- LiInSe2 [R-3m]: r2SCAN+rVV10 magnetic moment 0.00 μB/atom
- SnTa₂O₆ [Pnma, No. 62]: hybrid DFT (HSE06) magnetic moment 0.00 μB/atom
- PtGa [P4/mmm, No. 123]: DFT (r2SCAN) magnetic moment 0.00 μB/atom
- Y₂AlN [Cmcm, No. 63]: DFT (r2SCAN) magnetic moment 0.14 μB/atom
- K4Sc14S21 [C2/m]: DFT (r2SCAN) magnetic moment 0.00 μB/atom
- La2InSbN2 [R3m]: hybrid DFT (HSE06) magnetic moment 0.00 μB/atom
- K₇Zn₄InSe₈ [Pm, No. 6]: DFT (r2SCAN) magnetic moment 0.00 μB/atom
- KZr₃O₂N₂ [P6₃mc, No. 186]: DFT (r2SCAN) magnetic moment 0.00 μB/atom
- marcasite-type OsTe₂: r2SCAN+rVV10 magnetic moment 0.00 μB/atom
- In2CrMo5S6 [Pm]: r2SCAN+rVV10 magnetic moment 0.00 μB/atom
- SrZr4N6 [Cmcm]: DFT (r2SCAN) magnetic moment 0.00 μB/atom
- PrCo₂Al [Pmma, No. 51]: DFT (r2SCAN) (remark: 4f moments left out; the magnetic order is undecided) magnetic moment 0.90 μB/atom
- MnHf₂O₅ [Cmcm, No. 63]: hybrid DFT (HSE06) magnetic moment 0.00 μB/atom
- TaW₁₀Mo₃As [P4mm, No. 99]: DFT (r2SCAN) magnetic moment 0.00 μB/atom
- NiCu₂Sn₃ [P6₃/mcm, No. 193]: DFT (r2SCAN) magnetic moment 0.00 μB/atom
- Hf₂N₃H₂ [R-3m, No. 166]: r2SCAN+D4 magnetic moment 0.00 μB/atom